* KNiIrF6 in Imma: r²SCAN+U shifted to the HSE06 gap refractive index at long wavelengths 1.58, electronic permittivity 2.48, refractive index at 589 nm 1.60, birefringence at long wavelengths 0.042, birefringence at 589 nm 0.055, Abbe number 40
* C4H2KN5O6 in P2_1/c: HSE06 computed least direct gap 2.88 eV, computed band gap with spin-orbit coupling 2.86 eV